Calculated properties

beta-gallium sesquiselenide by r2SCAN+rVV10 -> formation energy per atom -0.69 eV atom⁻¹ [experiment: Ga2Se3 (phase not stated): formation enthalpy -406 kJ/mol]
As$_{4}$Fe$_{3}$Ni in Pm by DFT-r2SCAN -> formation energy per atom -0.13 eV atom⁻¹